DFT results

1. As1 Na1 O4 Tl2 (space group P2_1/m, no. 11): DFT-r2SCAN avg. Bader charge (Na) 0.89 e, avg. Bader charge (Tl) 0.74 e, avg. Bader charge (As) 2.76 e, avg. Bader charge (O) -1.28 e
2. Ba2 In1 Pt2 Sn3 (space group Cm, no. 8): DFT-r2SCAN avg. Bader charge (Ba) 1.25 e, avg. Bader charge (Pt) -1.38 e, avg. Bader charge (In) 0.10 e, avg. Bader charge (Sn) 0.05 e
3. Al1 La1 Mg1 Pd2 (space group P4/nmm, no. 129): DFT-r2SCAN avg. Bader charge (La) 1.53 e, avg. Bader charge (Mg) 1.39 e, avg. Bader charge (Pd) -2.18 e, avg. Bader charge (Al) 1.45 e
4. Hf2 Mn1 Pt1 (space group P4/mmm, no. 123): DFT-r2SCAN avg. Bader charge (Hf) 1.46 e, avg. Bader charge (Mn) -1.07 e, avg. Bader charge (Pt) -1.84 e
5. P2 Se1 (space group P2_1/m, no. 11): r2SCAN+rVV10 avg. Bader charge (P) 0.12 e, avg. Bader charge (Se) -0.24 e
6. double perovskite La2ZnRhO6: DFT-r2SCAN avg. Bader charge (La) 2.16 e, avg. Bader charge (Zn) 1.39 e, avg. Bader charge (Rh) 1.56 e, avg. Bader charge (O) -1.21 e
7. C4 La2 Mn1 (space group Ibam, no. 72): DFT-r2SCAN avg. Bader charge (La) 1.67 e, avg. Bader charge (Mn) 0.90 e, avg. Bader charge (C) -1.06 e
8. Ag1 Al1 Cr4 Se8 (space group F-43m, no. 216): DFT-r2SCAN avg. Bader charge (Ag) 0.34 e, avg. Bader charge (Al) 2.19 e, avg. Bader charge (Cr) 1.27 e, avg. Bader charge (Se) -0.95 e